Computed values

GGA-PBEsol gives GeSi7 (R3m) (-1.5% uniaxial strain along [0001]) a mean transverse strain of 0.281 %. SCAN gives Li3BN2 (I41/amd) a calculated band gap of 3.81 eV. GGA-PBEsol gives Fe2Co3Au3 (P4mm) a volume of 13.3 Å³ per atom. WC predicts that ordered Cd0.25Zn0.75Te (Cm) has a hole mass (harmonic mean over directions) of 0.181 m_e. PBE+D3(BJ) gives a sheet of Bi2Te3 an ionization potential of 5.41 eV. PET-OMat-S (machine-learned potential) gives Ni6SbS2 (I4mm) an energy of formation of -0.22 eV per atom. SevenNet-l3i5 (machine-learned potential) predicts that CoPdGe2 (P21) has a shear modulus (Hill average) of 22.52 GPa, a Young's modulus (Hill average) of 63.30 GPa, a Poisson's ratio (Hill average) of 0.406, a longitudinal speed of sound in a polycrystal of 3.992 km/s, a transverse speed of sound in a polycrystal of 1.592 km/s and an elastic Debye temperature of 220.1 K. GGA-PBEsol predicts that ordered PdGe0.25Si0.75 (Pm) (+2% uniaxial strain along [100]) has a density of states within about 0.2 eV of the Fermi level of 0.261 states/eV per atom. PET-MAD-S 1.6 (machine-learned potential) gives Y2Sc5N7 (R-3m) an elastic constant C44 of 149.3 GPa, a Poisson's ratio (Hill average) of 0.170, a longitudinal speed of sound in a polycrystal of 8.732 km/s, a transverse speed of sound in a polycrystal of 5.505 km/s and an elastic Debye temperature of 783.1 K. GGA-PBE gives sodium metaaluminate (Fd-3m) a calculated band gap of 1.41 eV. rev-vdW-DF2 predicts that NbWMo2S8 (Pmm2) (+1.6% uniaxial strain along [100]) has a volume of 18.3 Å³ per atom. r²SCAN gives Li2SnV3O8 (Cc) a net moment of 0.36 μB per atom.